Computed values

| crystal | space group | theory | result |
|---|---|---|---|
| C17H11N3 | No. 2 | r2SCAN+rVV10 | occupation n_2p per C atom 2.7; occupied C 2p band centre relative to the VBM -4.93 eV; occupation n_1s per H atom 0.7; occupied H 1s band centre relative to the VBM -5.87 eV; occupation n_2p per N atom 3.5; occupied N 2p band centre relative to the VBM -3.55 eV |
| HfTiAgAu | No. 99 | r²SCAN | occupation n_5d per Hf atom 3.2; EF-referenced center of mass of the occupied Hf 5d partial DOS -2.10 eV; occupation n_3d per Ti atom 2.9; EF-referenced center of mass of the occupied Ti 3d partial DOS -1.25 eV; occupation n_4d per Ag atom 9.7; EF-referenced center of mass of the occupied Ag 4d partial DOS -5.28 eV |
| SrRhSn3 | I4mm | r²SCAN | occupation n_4d per Rh atom 8.6; EF-referenced center of mass of the occupied Rh 4d partial DOS -2.45 eV; occupation n_5s per Sn atom 1.5; EF-referenced center of mass of the occupied Sn 5s partial DOS -7.21 eV; occupation n_5p per Sn atom 2.8; EF-referenced center of mass of the occupied Sn 5p partial DOS -2.79 eV |
| ZrMnSb2 | C2/m | r²SCAN | occupation n_5p per Sb atom 3.6; EF-referenced center of mass of the occupied Sb 5p partial DOS -2.88 eV |